Calculated properties

- ZrSSe, nanosheet: PBEsol mean distance to the nearest neighbour 2.590 Å, height between the outermost atoms 3.027 Å, lattice constant a 3.685 Å, mean distance from the Zr site to its 6 nearest neighbours 2.613 Å
- Zr3SiO8 [P2/m], keeping the Sn3SiO8 lattice: PBE mean distance to the nearest neighbour 1.951 Å, mean distance from the Zr site to its 6 nearest neighbours 2.079 Å
- Hg2Cd2S3Se [P3m1], keeping the Hg2Zn2S3Se lattice: PBE mean distance to the nearest neighbour 2.491 Å, mean distance from the Cd site to its 4 nearest neighbours 2.500 Å
- HgZnBr4, nanosheet: PBE mean distance to the nearest neighbour 2.516 Å, height between the outermost atoms 3.171 Å, lattice constant a 4.237 Å, lattice constant b 6.740 Å, mean distance from the Br site to its first shell of neighbours 2.702 Å